First-principles data

formula, system, method, remark, result
amorphous SiO2 surface bearing 4.1 OH groups per nm², "reaction [C7H17NO2Si]H* + MoCl5 → [C7H17NO2Si]MoCl4* + HCl at a full inhibitor layer of (3-aminopropyl)triethoxysilane (bound by APTES + H* → SiC7H18NO2* + C2H6O; 1.4 per nm²), less one molecule per cell,, 1.45 nm² supercell", r²SCAN+rVV10, not checked against measurements; one patch of a glass that a learned potential made; the separated products may be too high; the slab has a lower form, reaction energy (from the separated reactants to the separated products) -0.11 eV
Cl-passivated Si(100)-2×1 with each dimer atom bonded to one Cl, "reaction SiH4 → SiH3* + H* (opening one of the surface's Si-Si bonds), 1.18 nm² supercell", rev-vdW-DF2//r²SCAN+rVV10, not checked against measurements, reaction energy (from the separated reactants to the adsorbed products) 0.55 eV
amorphous SiC:H with a hydrogen content of 42 at.% (simulation cell Si40C44H60), "reaction Si-CH3 + HCl → Si-Cl + CH4 of one molecule with one Si-CH3 bond, one representative site: d(Si–C) = 1.89 Å, attacked Si neighbors 4 C, leaving C neighbors 3 H + 1 Si, ∠Si–C–X = 111°, 111°, 112° from this bond", r²SCAN on r²SCAN+rVV10 geometries, the same calculation in r2SCAN+rVV10 missed its lab check on reaction energies; the glass is a bond-switching model, "reaction energy (from the free gas and the empty glass, with the by-product removed to the gas, negative if favourable) -1.29 eV"
reaction Ru(cyclo[CH2CHCHCHCHCH])(cymene)* → Ru(cymene)* + cyclo[CH2CHCHCHCHCH]* on Ru(10-15), cymene: p-cymene, RPBE//rev-vdW-DF2, this method puts whole depositions too far uphill, reaction energy (each species adsorbed separately) -0.77 eV